Calculated properties

According to r²SCAN on HSE06 geometries, Al on Hf's site next to Al on Hf's site in monoclinic HfO2 in P21/c (charge -1, spin 1/2, about C1 symmetry, nucleus: Hf with 7 O at 2.09 to 2.24 Å, 3.38 Å from the atom with the most spin) (remark: this charge is never the stable one) has a Voronoi spin population of the atom of -0.003 electrons. According to DFT (r2SCAN), a complex of a substitutional P impurity at the Si site and a substitutional B impurity at the Si site in low quartz (O₂Si) (spin magnetic moments of 1 and 0 μB in charge states +1 and 0, respectively, metastable in charge state 0) (remark: such energies were too low in their lab check) has a vertical emission energy for radiative electron capture at charge state +1 of 5.52 eV and a vertical photoionisation energy for hole release from charge state +1 of 1.08 eV.